Crystal & Symmetry & Case & Functional & Remark & Result \\
\hline
zinc-blende gallium(III) phosphide & - & titanium dopant on a gallium site, charge state -1, S = 1, approximately Td symmetry & PBEsol on HSE06 geometries & - & net spin on all the Ga atoms 0.29 electrons; net spin on all the P atoms 0.34 electrons; net spin on all the Ti atoms 1.37 electrons \\
wurtzite GaN & P63mc & Mn on Ga's site, charge +1, spin 3/2, about Cs symmetry & DD-PBE0 on HSE06 geometries & - & net spin on all the Ga atoms 0.11 electrons; net spin on all the Mn atoms 2.99 electrons; net spin on all the N atoms -0.10 electrons \\
beta-gallium(III) oxide & C2/m & tin dopant on a gallium site complexed with an oxygen interstitial, defect charge 0, S = 1/2, Ga position (6 × O, d_avg = 2.00 Å), ~C1 point symmetry & HSE06 & this charge is never the stable one & net spin on all the Ga atoms -0.02 electrons; net spin on all the O atoms 1.03 electrons; net spin on all the Sn atoms -0.01 electrons \\